HSE predicts that Cd3Hg2Se5 (space group R3m) (+1% biaxial strain in the (10-10) plane, other dimensions held) has a calculated Eg (direct) of 0.611 eV.
DFT-LDA gives α-rhombohedral B (+1.5% uniaxial deformation along [11-20]) a calculated Eg (direct) of 1.980 eV. Measurements on B (amorphous) find a smallest direct gap of 2.08 eV (298 K, onset of direct absorption, tentative assignment, 0.37 um film, optical absorption).
HSE gives trigonal KLiCdSe2 (space group P3m1) (constrained to the KLiCdS2 lattice) a calculated Eg (direct) of 2.430 eV.
GGA-PBEsol predicts that rhombohedral CaCdBr2 (space group R-3m) has a calculated Eg (direct) of 1.858 eV.